Crystal, Space group, Theory, Result
Hg2Sr3Sb4, C2/m, r²SCAN+rVV10, number of electrons in occupied 5d states per Hg atom 9.9; centroid of the occupied Hg 5d PDOS (EF = 0) -7.52 eV; number of electrons in occupied 5s states per Sb atom 1.8; centroid of the occupied Sb 5s PDOS (EF = 0) -9.17 eV; number of electrons in occupied 5p states per Sb atom 4.4; centroid of the occupied Sb 5p PDOS (EF = 0) -2.20 eV
Zr2GdF11, Ibam, r2SCAN meta-GGA, number of electrons in occupied 5d states per Gd atom 0.9; occupied Gd 5d band center relative to the valence band maximum -2.36 eV; number of electrons in occupied 4f states per Gd atom 7.0; occupied Gd 4f band center relative to the valence band maximum -0.61 eV; number of electrons in occupied 4d states per Zr atom 1.4; occupied Zr 4d band center relative to the valence band maximum -2.92 eV
beta-RhLiO2, -, r2SCAN meta-GGA, number of electrons in occupied 4d states per Rh atom 7.4; occupied Rh 4d band center relative to the valence band maximum -2.39 eV; number of electrons in occupied 2p states per O atom 5.0; occupied O 2p band center relative to the valence band maximum -4.54 eV
Ni12Gd2As7, P-6, r2SCAN meta-GGA, number of electrons in occupied 5d states per Gd atom 2.5; number of electrons in occupied 4f states per Gd atom 7.1; centroid of the occupied Gd 4f PDOS (EF = 0) -5.28 eV; number of electrons in occupied 3d states per Ni atom 8.9; centroid of the occupied Ni 3d PDOS (EF = 0) -2.10 eV; number of electrons in occupied 4s states per As atom 1.6
MnAg2CaBr6, R-3, r²SCAN+U+rVV10, number of electrons in occupied 4d states per Ag atom 9.9; occupied Ag 4d band center relative to the valence band maximum -1.95 eV; number of electrons in occupied 3d states per Mn atom 5.2; occupied Mn 3d band center relative to the valence band maximum -3.58 eV; number of electrons in occupied 4p states per Br atom 5.6; occupied Br 4p band center relative to the valence band maximum -2.32 eV
C13H8ClNO4, Cc, r²SCAN+rVV10, number of electrons in occupied 2p states per N atom 1.8; occupied N 2p band center relative to the valence band maximum -7.74 eV; number of electrons in occupied 3p states per Cl atom 5.0; occupied Cl 3p band center relative to the valence band maximum -2.86 eV
Y2FeCoAl4, Amm2, r2SCAN meta-GGA, number of electrons in occupied 3p states per Al atom 2.3; centroid of the occupied Al 3p PDOS (EF = 0) -2.73 eV
PdCdKF6, Imma, r2SCAN meta-GGA, number of electrons in occupied 2p states per F atom 5.7; occupied F 2p band center relative to the valence band maximum -3.65 eV
Au3Y, Pmmn, r2SCAN meta-GGA, number of electrons in occupied 4d states per Y atom 2.2; centroid of the occupied Y 4d PDOS (EF = 0) -3.15 eV; number of electrons in occupied 5d states per Au atom 9.7; centroid of the occupied Au 5d PDOS (EF = 0) -4.60 eV
PdLaCa2Ba, P4/mmm, r2SCAN meta-GGA, number of electrons in occupied 4d states per Pd atom 9.4; centroid of the occupied Pd 4d PDOS (EF = 0) -3.51 eV
Nb6C2N, P-3m1, r2SCAN meta-GGA, number of electrons in occupied 4d states per Nb atom 4.0; centroid of the occupied Nb 4d PDOS (EF = 0) -2.76 eV; number of electrons in occupied 2p states per C atom 3.2; centroid of the occupied C 2p PDOS (EF = 0) -4.48 eV; number of electrons in occupied 2p states per N atom 4.0; centroid of the occupied N 2p PDOS (EF = 0) -5.90 eV
ilmenite-type NbLiO3, R-3, r2SCAN meta-GGA, number of electrons in occupied 4d states per Nb atom 2.5; occupied Nb 4d band center relative to the valence band maximum -3.10 eV; number of electrons in occupied 2p states per O atom 4.9; occupied O 2p band center relative to the valence band maximum -1.69 eV
LaTl2CsF6, R3, r2SCAN meta-GGA, number of electrons in occupied 5p states per Cs atom 5.9; occupied Cs 5p band center relative to the valence band maximum -5.73 eV; number of electrons in occupied 6s states per Tl atom 1.9; occupied Tl 6s band center relative to the valence band maximum -1.99 eV; number of electrons in occupied 6p states per Tl atom 0.4; occupied Tl 6p band center relative to the valence band maximum -2.40 eV
ordered LaGe0.5Si0.5, Cmc2_1, r2SCAN meta-GGA, number of electrons in occupied 4p states per Ge atom 2.8; centroid of the occupied Ge 4p PDOS (EF = 0) -2.43 eV; number of electrons in occupied 3p states per Si atom 2.7; centroid of the occupied Si 3p PDOS (EF = 0) -2.35 eV
cubic perovskite AlGdO3, -, r2SCAN meta-GGA, number of electrons in occupied 2p states per O atom 5.1; occupied O 2p band center relative to the valence band maximum -2.73 eV
C4H3BrN2, P2_1/c, r²SCAN+rVV10, number of electrons in occupied 2p states per C atom 2.6; occupied C 2p band center relative to the valence band maximum -5.47 eV; number of electrons in occupied 1s states per H atom 0.7; occupied H 1s band center relative to the valence band maximum -6.17 eV; number of electrons in occupied 2p states per N atom 3.6; occupied N 2p band center relative to the valence band maximum -3.74 eV
Ni2SrGeAs, I4mm, r2SCAN meta-GGA, number of electrons in occupied 3d states per Ni atom 8.9; centroid of the occupied Ni 3d PDOS (EF = 0) -2.02 eV; number of electrons in occupied 4s states per Ge atom 1.6; centroid of the occupied Ge 4s PDOS (EF = 0) -9.01 eV; number of electrons in occupied 4p states per Ge atom 3.3; centroid of the occupied Ge 4p PDOS (EF = 0) -3.22 eV
Ca2ZnGa7, P-4m2, r2SCAN meta-GGA, number of electrons in occupied 3d states per Zn atom 10; centroid of the occupied Zn 3d PDOS (EF = 0) -7.74 eV; number of electrons in occupied 4s states per Ga atom 1.1; centroid of the occupied Ga 4s PDOS (EF = 0) -6.96 eV; number of electrons in occupied 4p states per Ga atom 2.5; centroid of the occupied Ga 4p PDOS (EF = 0) -3.58 eV
Ag3NbTe4, P-43m, r²SCAN+rVV10, number of electrons in occupied 4d states per Ag atom 9.8; occupied Ag 4d band center relative to the valence band maximum -4.45 eV; number of electrons in occupied 4d states per Nb atom 4.3; occupied Nb 4d band center relative to the valence band maximum -2.43 eV; number of electrons in occupied 5s states per Te atom 1.8; occupied Te 5s band center relative to the valence band maximum -11.22 eV
NaCrVSe4, Pm, r2SCAN meta-GGA, number of electrons in occupied 3d states per Cr atom 4.8; occupied Cr 3d band center relative to the valence band maximum -2.41 eV; number of electrons in occupied 3d states per V atom 3.7; occupied V 3d band center relative to the valence band maximum -2.11 eV; number of electrons in occupied 4p states per Se atom 4.6; occupied Se 4p band center relative to the valence band maximum -2.90 eV
Ga2TlLiCl8, R-3, r²SCAN+rVV10, number of electrons in occupied 3p states per Cl atom 5.4; occupied Cl 3p band center relative to the valence band maximum -1.28 eV
Cu2Ce2O2TeSe, P4mm, r2SCAN meta-GGA, number of electrons in occupied 5d states per Ce atom 1.3; occupied Ce 5d band center relative to the valence band maximum -5.05 eV; number of electrons in occupied 4f states per Ce atom 1.2; occupied Ce 4f band center relative to the valence band maximum -0.61 eV; number of electrons in occupied 3d states per Cu atom 9.8; occupied Cu 3d band center relative to the valence band maximum -3.11 eV
InCu6Sr12, Im-3, r2SCAN meta-GGA, number of electrons in occupied 3d states per Cu atom 9.9; centroid of the occupied Cu 3d PDOS (EF = 0) -2.95 eV; number of electrons in occupied 5s states per In atom 1.7; centroid of the occupied In 5s PDOS (EF = 0) -4.78 eV; number of electrons in occupied 5p states per In atom 3.6; centroid of the occupied In 5p PDOS (EF = 0) -0.75 eV
CsPTeSe3, C2/m, r²SCAN+rVV10, number of electrons in occupied 5p states per Cs atom 6.0; occupied Cs 5p band center relative to the valence band maximum -8.09 eV; number of electrons in occupied 3p states per P atom 3.0; number of electrons in occupied 5s states per Te atom 1.9; occupied Te 5s band center relative to the valence band maximum -11.06 eV; number of electrons in occupied 5p states per Te atom 4.0